DFT (PBE) gives a neutral interstitial H atom (Hᵢ) in HfZr₃CN₃ [R3m] (32-atom simulation cell) a maximum atomic displacement in the host lattice of 0.103 Å.
DFT (PBE) gives a neutral Si vacancy (next to 2 C) in Si2C [Imm2] (30-atom cell) a maximum atomic displacement in the host lattice of 0.528 Å.
DFT (PBE) gives a neutral interstitial Cu atom (Cuᵢ) in ordered Sc₀.₅Al₀.₅N [P3m1] (36-atom simulation cell) a maximum atomic displacement in the host lattice of 0.202 Å.
DFT (PBEsol) predicts that a neutral Ge interstitial (Geᵢ) in HfGeSi₄N₈ [I4̄] (28-atom simulation cell) has a maximum atomic displacement in the host lattice of 1.185 Å.